DFT results

r2SCAN+rVV10 run on unsupported 8-cation-layer HfO₂ (110) slab cleaved from the monoclinic P21/c phase, at -1.5% biaxial strain, bare (remark: this method missed its lab check) finished: change from the bulk in the spacing between cation layers 1 and 2 (counted from the surface, mean of both faces) = -15.7 %, change from the bulk in the spacing between cation layers 2 and 3 (counted from the surface, mean of both faces) = 7.3 %, change from the bulk in the spacing between cation layers 3 and 4 (counted from the surface, mean of both faces) = -4.9 %, change from the bulk in the spacing between cation layers 4 and 5 (counted from the surface, mean of both faces) = 2.8 %
r2SCAN+rVV10 run on vacuum-separated ZrO₂ (001) slab containing 6 cation planes and constructed from the non-centrosymmetric orthorhombic structure (space group Pca2_1), polar axis c, with 2 × (F⁻ added on the positive face and O replaced by F on the negative face) per 27 Å² cell, faces named by its polarization as cut (remark: not checked against measurements; the film left that phase as it relaxed, and what it became depends on the search) finished: change from the bulk in the spacing between cation layers 1 and 2 (counted from the polarization's positive face) = 2.2 %, change from the bulk in the spacing between cation layers 2 and 3 (counted from the polarization's positive face) = 2.9 %, change from the bulk in the spacing between cation layers 3 and 4 (counted from the polarization's positive face) = 2.8 %, change from the bulk in the spacing between cation layers 4 and 5 (counted from the polarization's positive face) = 2.9 %, change from the bulk in the spacing between cation layers 5 and 6 (counted from the polarization's positive face) = 2.2 %
r2SCAN+rVV10 run on unsupported 8-cation-layer Hf₀.₅Zr₀.₅O₂ (110) slab cleaved from the monoclinic P21/c phase, Hf and Zr in alternate planes, with 2 H2O taken up on each face per 38 Å² cell (remark: not checked against measurements) finished: change from the bulk in the spacing between cation layers 1 and 2 (counted from the surface, mean of both faces) = -6.3 %, change from the bulk in the spacing between cation layers 2 and 3 (counted from the surface, mean of both faces) = 2.5 %, change from the bulk in the spacing between cation layers 3 and 4 (counted from the surface, mean of both faces) = -1.7 %, change from the bulk in the spacing between cation layers 4 and 5 (counted from the surface, mean of both faces) = 1.0 %
r2SCAN+rVV10 run on free-standing (100)-oriented anatase TiO₂ film (I41/amd, 8 cation layers thick), in-plane lattice relaxed, with areas as cut, bare (remark: this method missed its lab check) finished: change from the bulk in the spacing between cation layers 1 and 2 (counted from the surface, mean of both faces) = -13.5 %, change from the bulk in the spacing between cation layers 2 and 3 (counted from the surface, mean of both faces) = 11.9 %, change from the bulk in the spacing between cation layers 3 and 4 (counted from the surface, mean of both faces) = -7.3 %, change from the bulk in the spacing between cation layers 4 and 5 (counted from the surface, mean of both faces) = 7.8 %